Calculated properties

- CrN2 [P63/mmc], neutral O interstitial, 54-atom cell: DFT (r2SCAN) largest shift of a host atom 0.478 Å
- SnClBr [No. 62], neutral Cl interstitial (Cl_{i}), 24-atom supercell: r2SCAN+rVV10 largest shift of a host atom 1.309 Å
- SnPb3S3Se [No. 160], neutral S-on-Se antisite (S_{Se}), 32-atom supercell: DFT (r2SCAN) (remark: doubtful: the cells may differ in a second way, such as a distortion that only some of them made, so their differences needn't come from the stated change) largest shift of a host atom 0.169 Å
- rock-salt ScN [No. 225], neutral N interstitial (N_{i}), 32-atom supercell: DFT (r2SCAN) largest shift of a host atom 0.603 Å
- Fe4VSc [No. 216], neutral C interstitial (C_{i}), 24-atom supercell: DFT (r2SCAN) (remark: doubtful) largest shift of a host atom 0.483 Å
- GaAl6As6Sb [Cm], neutral H interstitial, 42-atom cell: DFT (r2SCAN) largest shift of a host atom 0.539 Å
- Al5Cu3Ir2 [No. 12], neutral Ir interstitial (Ir_{i}), 30-atom supercell: DFT (r2SCAN) largest shift of a host atom 0.200 Å
- Ir9Ta2Zr [No. 123], neutral H interstitial (H_{i}), 24-atom supercell: DFT (r2SCAN) largest shift of a host atom 0.043 Å
- Al2Ga3Sr3 [No. 11], neutral Ga monovacancy (V_{Ga}) (9-fold site), 32-atom supercell: DFT (r2SCAN) largest shift of a host atom 0.234 Å
- Na2ZrF6 [P-31m], neutral Na interstitial, 27-atom cell: DFT (PBEsol) largest shift of a host atom 0.399 Å
- Mo3WC2 [No. 3], neutral O interstitial (O_{i}), 24-atom supercell: DFT (r2SCAN) largest shift of a host atom 0.213 Å
- Zn4Cd2S3Se3 [No. 156], neutral Zn interstitial (Zn_{i}), 48-atom supercell: DFT (r2SCAN) largest shift of a host atom 0.304 Å